Computed values

Formula; System; Method; Mean distance to the nearest neighbour [Å]; Distance between the film's outermost nuclei [Å]; Shortest distance between two atoms [Å]
hcp Lu; (0001) facet, 8.0 Å slab; DFT-PBEsol; 3.297; 5.258; 3.297